{"compound": "fcc Cu Σ13 (431)[-111] symmetric tilt GB with Ni at the boundary", "system": "on Cu sites, solute coverage 3.07 atoms/nm²", "method": "LAK + Landauer transport", "remark": "the same calculation in r2SCAN missed its lab check on pure metals' clean boundaries; the solute hardly binds there; the solute's site lies off the boundary plane; may not be converged", "specific resistance added to the clean boundary's [fΩ m²]": 0.041, "specific resistance [fΩ m²]": 0.188, "mean electron reflection probability [%]": 17.8, "Landauer conductance per area [×10¹⁵ S/m²]": 0.9493}
{"compound": "Cl in fcc Rh (at the Σ3 (111)[1-10] coherent twin STGB)", "system": "on Rh sites, solute coverage 3.2 atoms/nm²", "method": "r2SCAN + Landauer transport", "remark": "this method missed its lab check on pure metals' clean boundaries; may not be converged", "specific resistance added to the clean boundary's [fΩ m²]": 0.194, "specific resistance [fΩ m²]": 0.267, "mean electron reflection probability [%]": 37.2, "Landauer conductance per area [×10¹⁵ S/m²]": 1.390}
{"compound": "interstitial C at the asymmetric 52.2° grain boundary (3 -4 0)/(2 -11 10) (Σ75) in fcc Ir", "system": "site ranked 82 of 160 from the most stable by a learned potential, 0.9 solute atoms per nm²", "method": "PBEsol with spin–orbit coupling + Landauer transport", "remark": "the same calculation in r2SCAN missed its lab check on pure metals' clean boundaries", "specific resistance added to the clean boundary's [fΩ m²]": 0.021, "specific resistance [fΩ m²]": 0.633, "mean electron reflection probability (incident from the (3 -4 0) grain) [%]": 55.3, "mean electron reflection probability (incident from the (2 -11 10) grain) [%]": 54.8, "Landauer conductance per area [×10¹⁵ S/m²]": 0.8699}
{"compound": "Cu at the Σ3 (112)[1-10] symmetric tilt grain boundary (coherent twin) in bcc W", "system": "on W sites, solute coverage 1.36 atoms/nm²", "method": "PBEsol with spin–orbit coupling + Landauer transport", "remark": "the same calculation in r2SCAN missed its lab check on pure metals' clean boundaries; the functionals differ widely on the added resistance; may not be converged", "specific resistance added to the clean boundary's [fΩ m²]": 0.080, "specific resistance [fΩ m²]": 1.27, "mean electron reflection probability [%]": 49.9, "Landauer conductance per area [×10¹⁵ S/m²]": 0.3919}
{"compound": "substitutional Mo on the Al sublattice at the (211) twin boundary of θ-CuAl2", "system": "2.71 solutes per nm² of boundary", "method": "r2SCAN + Landauer transport", "remark": "this method missed its lab check on pure metals' clean boundaries; may include another fault beside the boundary; may not be converged", "specific resistance added to the clean boundary's [fΩ m²]": 0.37, "specific resistance [fΩ m²]": 1.28, "mean electron reflection probability [%]": 55.0, "Landauer conductance per area [×10¹⁵ S/m²]": 0.4283}
{"compound": "Mn guest atoms at the symmetric (11-24)[1-100] tilt boundary of hcp Ru", "system": "on Ru sites, solute coverage 1.55 atoms/nm²", "method": "r2SCAN + Landauer transport", "remark": "this method missed its lab check on pure metals' clean boundaries; what a magnetic solute adds depends strongly on the functional; may not be converged", "specific resistance added to the clean boundary's [fΩ m²]": -0.036, "specific resistance [fΩ m²]": 0.707, "mean electron reflection probability [%]": 55.5, "Landauer conductance per area [×10¹⁵ S/m²]": 0.7851}
{"compound": "cobalt occupying nickel sites at a Σ7 (321)/[-111] symmetrical tilt boundary in NiAl with the CsCl structure", "system": "3.26 solutes per nm² of boundary", "method": "r2SCAN + Landauer transport", "remark": "this method missed its lab check on pure metals' clean boundaries; what a magnetic solute adds depends strongly on the functional; the functionals differ on the solute's moment; may not be converged", "specific resistance added to the clean boundary's [fΩ m²]": 0.264, "specific resistance [fΩ m²]": 1.00, "mean electron reflection probability [%]": 51.2, "Landauer conductance per area [×10¹⁵ S/m²]": 0.5102}
{"compound": "Mn substituting for Si at the (111) twin boundary in MnP-type NiSi", "system": "2.63 solute atoms per nm²", "method": "PBEsol + Landauer transport", "remark": "the same calculation in r2SCAN missed its lab check on pure metals' clean boundaries; the solute hardly binds there; the solute's site lies off the boundary plane; the solute changed the boundary's structure; what a magnetic solute adds depends strongly on the functional; may not be converged", "specific resistance added to the clean boundary's [fΩ m²]": 0.29, "specific resistance [fΩ m²]": 1.76, "mean electron reflection probability [%]": 52.2, "Landauer conductance per area [×10¹⁵ S/m²]": 0.2965}
{"compound": "interstitial S at the asymmetric 52.2° grain boundary (3 -4 0)/(2 -11 10) (Σ75) in bcc Mo", "system": "site ranked 67 of 93 from the most stable by a learned potential, 0.67 solute atoms per nm²", "method": "LAK + Landauer transport", "remark": "the same calculation in r2SCAN missed its lab check on pure metals' clean boundaries", "specific resistance added to the clean boundary's [fΩ m²]": 0.046, "specific resistance [fΩ m²]": 1.04, "mean electron reflection probability (incident from the (3 -4 0) grain) [%]": 54.6, "mean electron reflection probability (incident from the (2 -11 10) grain) [%]": 53.9, "Landauer conductance per area [×10¹⁵ S/m²]": 0.5195}